First-principles data

orthorhombic InGaAl₂As₂Sb₂ (space group Fmm2)
functional: PBE+D3(BJ)
remark: doubtful: the gap is so narrow that the bands may be inverted
conduction-band effective mass: 0.12 m₀

(110) orthorhombic TiWSi₄ surface (space group F222), 8.1 Å thick layer
functional: DFT-PBEsol
electron work function: 4.36 eV

trigonal ordered GaTe₀.₂₅Se₀.₇₅ (space group P3m1), point defect Br_{Se} (site 1 of 3), +2.4% biaxial strain in the (0001) plane, 1/12 doping
functional: PBE+D3(BJ)
lattice parameter along the a axis: 3.949 Å
lattice parameter c: 15.75 Å
⟨dNN⟩ (dopant site, 3-fold coordination): 2.766 Å
ΔV/V (per-atom volumes): 0.700 %

orthorhombic Sr₅CaSnGeO₂ (space group Amm2)
functional: DFT-r2SCAN
remark: doubtful: it includes the strain energy of another functional's geometry
ΔEf: -1.66 eV/atom